Calculated properties

Task: estimate the r²SCAN result for a (10-1)-oriented surface of monoclinic strontium copper hafnium sulfide (Sr2Cu2HfS5) (C2/m) (Cu termination above S).
Answer: surface relaxation Δz of the outer Cu atoms (relative to the slab center, outward positive) -0.35 Å